First-principles data

tetragonal Rb2TlTaS4 [I-4]
functional: r2SCAN+rVV10
basal-plane hole effective mass: 3.2 mₑ
mh* (∥ c): 2.9 mₑ

monoclinic TlTiVCl6 [C2/c]
functional: HSE06
calculated bandgap energy: 2.23 eV

TmCu4Ag [F-43m]
functional: r2SCAN
avg. Bader charge (Tm): 1.61 e
avg. Bader charge (Cu): -0.30 e
avg. Bader charge (Ag): -0.41 e

TiVIr2 [Cmcm]
functional: r2SCAN
NN V–V separation: 2.54 angstrom
shortest V–Ir distance: 2.58 angstrom
shortest Ti–Ir distance: 2.61 angstrom

tetragonal Y2TiIr4P3 [P-4m2]
functional: r2SCAN
average interband ε₂ between 800 and 2500 nm: 19

rhombohedral Sc2SnP [R-3m]
functional: r2SCAN
remark: metallic, and in good metals electrons carry most of the heat
electronic thermal conductivity at 300 K from the Wiedemann–Franz law (PBEsol): 23 W m-1 K-1
B/G ratio: 1.86
speed of longitudinal sound waves: 5.49 km/s
transverse speed of sound: 3.07 km/s
average speed of sound: 3.42 km/s
ΘD: 365 K
κ_min: 0.83 W m-1 K-1

monoclinic Cs4TeClF [P2_1/m]
functional: r2SCAN+rVV10
hull distance: 90 meV/atom
E_coh: 3.10 eV per atom
volumetric mass density: 4.22 g/cm³
energy of formation including the spin-orbit interaction: -1.986 eV per atom

monoclinic RbBiTi2O6 [C2/c]
functional: r2SCAN
V/N: 17.7 Å^3/atom

triclinic BaLaMnNbO6 [P1]
functional: r2SCAN+U
hull distance: 21 meV/atom
volumetric mass density: 6.31 g/cm³

orthorhombic RbTbCdTe3 [Cmcm]
functional: r2SCAN+rVV10
remark: 4f levels left out
hull distance: 0.0 meV/atom
volumetric mass density: 5.82 g/cm³
energy of formation including the spin-orbit interaction: -1.265 eV per atom

tetragonal Pd5Pt4 [I4/mmm]
functional: r2SCAN
worst-axis resistivity scaling figure of merit ρ0 × λ: 5.10 ×10⁻¹⁶ Ω m²

rhombohedral RbKGa2Cl8 [R-3]
functional: r2SCAN
non-SOC r2SCAN band gap: 5.31 eV

monoclinic Ba3Fe2Ta6O21 [C2/c]
functional: r2SCAN+U
per-atom electron population of the occupied Ba(5p) states: 5.9
occupied Ba 5p band center relative to the valence band maximum: -10.70 eV
per-atom electron population of the occupied Fe(3d) states: 5.6
occupied Fe 3d band center relative to the valence band maximum: -5.52 eV
per-atom electron population of the occupied Ta(5d) states: 2.3
occupied Ta 5d band center relative to the valence band maximum: -3.87 eV

orthorhombic Pd4Ag3Au4 [Immm]
functional: r2SCAN
heat of formation: -0.08 eV per atom

orthorhombic RbLa2AgTe4 [Cmcm]
functional: r2SCAN+rVV10
principal EFG component Vzz at the Rb site: 1.00 ×10²¹ V/m²
Rb-site field-gradient asymmetry parameter: 0.84
magnitude of CQ(Rb): 3.23 MHz
highest nuclear quadrupole resonance frequency of rubidium: 1.79 MHz
principal EFG component Vzz at the Ag site: -3.16 ×10²¹ V/m²
Ag-site field-gradient asymmetry parameter: 0.81

Sc3AsO7 [C2221]
functional: r2SCAN
B/G ratio: 1.73
speed of longitudinal sound waves: 8.54 km/s
transverse speed of sound: 4.88 km/s
average speed of sound: 5.42 km/s
ΘD: 733 K
κ_min: 2.1 W m-1 K-1